DFT results

DD-RSH-CAM gives substitutional K on the Zn site in ZnO (remark: the host's gap may be too wide; this method missed its lab check) a (+1/0) CTL above the VBM of 1.23 eV and a (+1/0) CTL below the CBM of 2.71 eV.

r2SCAN on r2SCAN+rVV10 geometries predicts that the 6-cation-layer rutile (P42/mnm) TiO2(110) slab in vacuum (bare 2×1 supercell of 38 Å² with 2 Y substituting for Ti and 1 O vacancy, dopants in cation layer 2 from the surface) (remark: not checked against measurements) has a solution energy (taking up bixbyite Y2O3 and giving off rutile TiO2) of 0.562 eV per Y and a ΔE_vac(doped) − ΔE_vac(undoped) with ΔE_vac taken as dopant-side face minus far face of 0.25 eV.